With DFT (r2SCAN), we obtain for substitutional V on the Si site at the C-core 90° Shockley partial in SiC (silicon carbide) (space group No. 216) (Burgers vector 1/6⟨112⟩, line along ⟨110⟩, glide plane (111), core structure: glide set, with the double-period reconstruction, one defect per 12.3 Å of line) a nearest-neighbor distance of V at the dislocation core, charge state 0 of 1.91 Å, a net atomic charge of V at the dislocation core from Löwdin population analysis, charge state 0 of 1.11 e, a Hirshfeld moment on the V atom at the dislocation core (q = 0) of 0.95 μB, a core-centre distance of the minimum-energy site, charge 0 of 0.7 Å and a ΔV/V (Voronoi) of its most favorable site in the clean core (q = 0) of 5.1 %.
Calculations on interstitial V at the Frank partial of interstitial type in Si (space group Fd-3m) (Burgers vector 1/3⟨111⟩, line along ⟨110⟩, fault plane (111), core structure: 5/7 ring, with every atom fourfold, one defect per 15.4 Å of line) with DFT (r2SCAN) yield a nearest-neighbor distance of V at the dislocation core, charge state 0 of 2.44 Å, a net atomic charge of V at the dislocation core from Löwdin population analysis, charge state 0 of 0.64 e, a Hirshfeld moment on the V atom at the dislocation core (q = 0) of 2.24 μB, a core-centre distance of the minimum-energy site, charge 0 of 1.8 Å and a ΔV/V (Voronoi) of its most favorable site in the clean core (q = 0) of 1.2 %.